- NiAl (Pm-3m), randomly placed Cl atoms on Ni sites, 2.8 per 100 lattice sites, or 6% of the Ni sites: DFT-PBEsol shortest Cl–Cl distance 2.72 Å, minimum Cl–Ni nearest-neighbor distance 2.37 Å, minimum Cl–Al nearest-neighbor distance 2.34 Å, shortest Ni–Ni distance 2.72 Å, minimum Ni–Al nearest-neighbor distance 2.34 Å, shortest Al–Al distance 2.72 Å